Simulation summary

compound & case & theory & remark & energy of the heaped or upright form less the flat-lying form [eV] \\
\hline
3-atom Sb cluster on the bare (001) surface of tetragonal, β-Mo2N-type W2N & adsorbed without reacting with the surface & PBEsol & the same calculation in r2SCAN+rVV10 missed its lab check; the surface is metastable, as it has a lower form & 3.10 \\
a 4-atom Pd cluster on Ru(0001) & unreacted with the surface & r²SCAN+rVV10 & this method missed its lab check; a larger cell may hold a lower, longer shape & 1.65 \\
cluster of 3 Ir atoms on a MoS2 monolayer & adsorbed without reacting with the surface & rev-vdW-DF2 & the same calculation in r2SCAN+rVV10 missed its lab check; rests on an intact structure that is metastable against reacting with the surface & -0.22 \\
Mo_6 cluster on the clean m-HfO2(-111) surface & adsorbed without reacting with the surface & rev-vdW-DF2 & the same calculation in r2SCAN+rVV10 missed its lab check & -1.40 \\
a 3-atom Ni cluster on monolayer MoSe2 & unreacted with the surface & PBEsol & the same calculation in r2SCAN+rVV10 missed its lab check; rests on an intact structure that is metastable against reacting with the surface & 0.89 \\
5-atom W nanocluster on adsorbate-free beta-Mo2N(001) & adsorbed without reacting with the surface & r²SCAN+rVV10 & this method missed its lab check; rests on an intact structure that is metastable against reacting with the surface; the slab's magnetism may be an artefact & -0.19 \\
a 5-atom Cu cluster on α-cristobalite SiO2(101) with 4.9 NH2 per nm² & unreacted with the surface & r²SCAN+rVV10 & this method missed its lab check; may include a change of the surface itself; the surface is metastable, as it has a lower form; the flat form isn't level & -0.58 \\
4-atom Ag cluster on the Cu(111) surface & adsorbed without reacting with the surface & r²SCAN+rVV10 & this method missed its lab check & 0.74 \\